Simulation summary

Q: What does a mean-field microkinetic model on RPBE//rev-vdW-DF2 (worse than guessing on published processes) give for thermal ALD of Mo on Mo(321) using MoOCl4 and Al(CH3)3 (doses: 10 Pa for 2 s then 100 Pa for 10 s, with 5 s purges) (remark: this model missed its lab check; every site acts as a step edge in the model; saturation is unsure, as dense layers rebuild the surface; no growth of Mo, with solid C favoured; that may be false, as this functional puts deposition too far uphill; the cycles swing, perhaps falsely, and their mean is taken)?
A: The net areal density of Mo atoms added per cycle at 200 °C is 0.016 atoms/nm².